Computed values

amorphous InGaZnO4 (cooled at 270 K/ps), O atom (neighbours Ga at 1.84 Å (which has 4 O), Zn at 1.98 Å (4 O), Zn at 2.15 Å (4 O), In at 2.20 Å (5 O)), defect-free, quenched sample 2, 1 eV broadening, energy scale calibrated to ZnO's measured peak by r²SCAN with a full core hole (remark: not checked against measurements; a learned potential made the glass) → O K-edge XANES peak height (absolute cross section, peak 1 of 3) 1.14 Mb, O K-edge XAS intensity at the top of peak 2 of 3 (as a cross section) 0.94 Mb, absolute height of the 3rd of 3 oxygen K-edge absorption peaks 0.52 Mb